Simulation summary

LaYSi2O7 in C2/m (C2 order with 67% unlike pairs) was studied in AM05, where its calculated bandgap equals 4.8 eV.
BaSr2Ca3O6 in No. 5 was studied in DFT-HSE06, where its calculated Eg (direct) equals 4.056 eV and its directionally averaged hole effective mass (harmonic mean) equals 2.454 m₀.
Within TM, NpAlGa in No. 191 (+2.4% (0001) biaxial strain) is found to have a N(E) within ~0.4 eV of EF of 1.195 states/eV per atom, a DOS spin polarization near EF of 31.06 % and a largest local magnetic moment (spin contribution) of 3.803 μB.
Within MACE-MPA-0 (machine-learned potential), ScAl3N4 in R3m (-2.25% biaxial strain in the (11-20) plane, other dimensions held) is found to have an E_strain of 15.19 meV/atom and a half-trace of the in-plane stress tensor (compression negative) of -9.606 GPa.